DFT results

## Li3Ba3Lu2BiO9 (space group C222_1)
DFT-r2SCAN results
bulk modulus: 98 GPa

## AlSiS3 (space group C2/m)
optB86b-vdW results
volume: 19.3 Å³/atom

## KAlSi (space group P4/nmm)
DFT-r2SCAN results
volume: 24.9 Å³/atom

## SrCu2O2 (space group I4_1/amd)
DFT-r2SCAN results
density-of-states mass of the electrons: 0.46 mₑ
density-of-states mass of the holes: 3.44 mₑ
mean hole mass in r2SCAN: 1.88 mₑ
electrons' least distance to the next band, among the states near their edge: 0.00 eV
electron mass in the lightest direction: 0.46 mₑ
electron mass in the heaviest direction: 0.55 mₑ